DFT results

SrMn4As2Te2 [I4/mmm, tetragonal] by r2SCAN+rVV10 => formation energy -0.8 eV/atom
Eu6PbSnO2 [Fm-3m] by DFT-r2SCAN => bulk modulus B 55 GPa
Hg3(AsO4)I [R3, rhombohedral] by HSE06+D3 => formation energy -0.7 eV/atom
Hf3Ta2O11 [P-1, triclinic] by DFT-r2SCAN => crystal density 9.84 g/cm3, cohesive energy Ec 7.43 eV/atom
CaGa2Sb2O7 [R32] by r2SCAN+rVV10 => crystal density 4.75 g/cm3, energy above the lowest-energy combination of other phases 80 meV atom⁻¹, cohesive energy Ec 4.85 eV/atom
potassium diiodoaurate(I) [P21/c, monoclinic] by r2SCAN+rVV10 => crystal density 5.45 g/cm3, cohesive energy Ec 2.73 eV/atom
BiRhTe [Pmn21, orthorhombic] by DFT-r2SCAN => calculated energy gap 0.0 eV
K3TaS4 [Cmc21, orthorhombic] by DFT-PBE => formation energy -1.3 eV/atom
YCo5 [Cmmm], transition: Curie by PBE linear response, Monte Carlo => TC from linear-response Jij 1094 K [experiment: YCo5 (CaCu5 type, P6/mmm): Curie temperature = 995 K]
CuMo2O7 [P21, monoclinic] by DFT-r2SCAN => mean atomic volume 11 Å³/atom
LiSbS2 [C2/c, monoclinic] by DFT-HSE06 => net spin moment 0.0 Bohr magnetons per atom
RaTiO3 [Cmcm] by r2SCANh => calculated minimum vertical gap between the valence and conduction bands 4.73 eV, crystal density 5.71 g/cm3